Within PBEsol, Br substituting for Ge in diamond-cubic Ge (Fd-3m) (1 in 54) is found to have an electronic DOS in a window of about ±0.4 eV centered on the Fermi energy of 0.134 states/eV per atom.
VWSiC3 (Cm) was studied in r²SCAN, where its electronic DOS in a window of about ±0.4 eV centered on the Fermi energy equals 0.401 states/eV per atom.